DFT results

* ordered Sn0.3Si0.7 (space group No. 119), uniaxial ε_[001] = +1.5%, ε⊥ = 0: optB88-vdW DOS within ~0.2 eV of EF 0.124 states/eV per atom
* GeSi3C3Sn (space group P3m1), +1% uniaxial strain along [1-100]: r2SCAN DOS within ~0.2 eV of EF 0.139 states/eV per atom
* WHfO4 (space group No. 119), at 5 gigapascals: PBEsol DOS within ~0.2 eV of EF 0.362 states/eV per atom
* VOBr (vanadium(III) oxybromide), isolated sheet: PBEsol DOS within ~0.2 eV of EF 0.828 states/eV per atom, degree of spin polarisation around EF 100 %, maximum site-projected spin moment 1.832 μ_B